Computed values

## Al3O4 (No. 12)
r2SCAN results
ρ: 2.94 g/cm3
signed distance to the hull of all other phases (positive above): 83 meV/atom
cohesive energy (E_coh): 6.23 eV/atom

## LaGeP2 (P-1)
r²SCAN+rVV10 results
ρ: 5.13 g/cm3
signed distance to the hull of all other phases (positive above): 105 meV/atom
cohesive energy (E_coh): 4.71 eV/atom
DOS at EF: 0.04 per eV per atom

## MgSiO3 (No. 12)
r2SCAN results
ρ: 3.34 g/cm3
signed distance to the hull of all other phases (positive above): 42 meV/atom
cohesive energy (E_coh): 6.01 eV/atom
lab value: MgSiO3 (enstatite, Pbca): density = 3.2 g/cm³ (approximate value)

## RuSrO5 (No. 181)
r²SCAN+U results
ρ: 3.75 g/cm3
signed distance to the hull of all other phases (positive above): 61 meV/atom

## Sr3SnOSe4 (Pmc21)
r2SCAN results
ρ: 4.83 g/cm3
signed distance to the hull of all other phases (positive above): 17 meV/atom
cohesive energy (E_coh): 4.35 eV/atom

## ZrScN (No. 156)
r2SCAN results
ρ: 5.12 g/cm3
signed distance to the hull of all other phases (positive above): 101 meV/atom
cohesive energy (E_coh): 6.20 eV/atom
DOS at EF: 0.53 per eV per atom

## ordered Cs0.75Li0.25Ge (No. 62)
r2SCAN results
ρ: 4.10 g/cm3
signed distance to the hull of all other phases (positive above): -22 meV/atom
cohesive energy (E_coh): 2.73 eV/atom

## Ni4HfAs4 (No. 11)
r²SCAN+rVV10 results
ρ: 9.08 g/cm3
signed distance to the hull of all other phases (positive above): 25 meV/atom
cohesive energy (E_coh): 4.79 eV/atom
DOS at EF: 0.39 per eV per atom

## PdP (Pnma), no spin
r²SCAN+rVV10 results
ρ: 7.86 g/cm3
cohesive energy (E_coh): 4.27 eV/atom
DOS at EF: 0.322 per eV per atom

## Au2PtHfSr (No. 12), non-spin-polarized
r2SCAN results
ρ: 12.44 g/cm3
cohesive energy (E_coh): 5.05 eV/atom
DOS at EF: 0.418 per eV per atom

## PdB (No. 11)
r2SCAN results
ρ: 8.79 g/cm3
signed distance to the hull of all other phases (positive above): 62 meV/atom
cohesive energy (E_coh): 5.29 eV/atom
DOS at EF: 0.16 per eV per atom

## K5Sr3Nb4Mo4O24 (C2)
PBEsol results
ρ: 5.34 g/cm3
signed distance to the hull of all other phases (positive above): -7 meV/atom
DOS at EF: 0.26 per eV per atom

## Sc2Ag3Sb3 (Cmcm)
r²SCAN+rVV10 results
ρ: 7.20 g/cm3
signed distance to the hull of all other phases (positive above): 58 meV/atom
cohesive energy (E_coh): 3.80 eV/atom
DOS at EF: 0.29 per eV per atom

## LiMnMoO4F (Cc)
r2SCAN results
ρ: 3.77 g/cm3
signed distance to the hull of all other phases (positive above): 65 meV/atom
cohesive energy (E_coh): 5.18 eV/atom

## WB2O5 (No. 14)
r²SCAN+U results
ρ: 6.95 g/cm3
signed distance to the hull of all other phases (positive above): 66 meV/atom

## Bi4Al3Ta3 (No. 123)
r²SCAN+rVV10 results
ρ: 10.45 g/cm3
signed distance to the hull of all other phases (positive above): 276 meV/atom
cohesive energy (E_coh): 4.56 eV/atom
DOS at EF: 0.50 per eV per atom

## CrScF5 (No. 74)
r²SCAN+U results
ρ: 2.55 g/cm3
signed distance to the hull of all other phases (positive above): 68 meV/atom

## Mo2WMgSe6 (No. 63)
r²SCAN+rVV10 results
ρ: 6.99 g/cm3
signed distance to the hull of all other phases (positive above): 288 meV/atom
cohesive energy (E_coh): 4.39 eV/atom

## CaC2As2 (No. 6)
r2SCAN results
ρ: 4.00 g/cm3
signed distance to the hull of all other phases (positive above): 50 meV/atom
cohesive energy (E_coh): 5.09 eV/atom
DOS at EF: 0.08 per eV per atom

## Ni3NaO6 (No. 141)
r²SCAN+U+rVV10 results
ρ: 4.81 g/cm3
signed distance to the hull of all other phases (positive above): 114 meV/atom

## Co3V5Y (No. 51)
r2SCAN results
ρ: 6.69 g/cm3
signed distance to the hull of all other phases (positive above): 68 meV/atom
cohesive energy (E_coh): 4.71 eV/atom
DOS at EF: 0.64 per eV per atom

## WSc3O6 (No. 206)
r²SCAN+U results
ρ: 5.73 g/cm3
signed distance to the hull of all other phases (positive above): 68 meV/atom

## AlGa4Mn3Y4 (No. 160)
r2SCAN results
ρ: 5.78 g/cm3
signed distance to the hull of all other phases (positive above): 128 meV/atom
cohesive energy (E_coh): 3.87 eV/atom
DOS at EF: 0.59 per eV per atom

## Sc2SbTe3 (P21/m)
r²SCAN+rVV10 results
ρ: 5.46 g/cm3
signed distance to the hull of all other phases (positive above): 29 meV/atom
cohesive energy (E_coh): 4.30 eV/atom
DOS at EF: 0.11 per eV per atom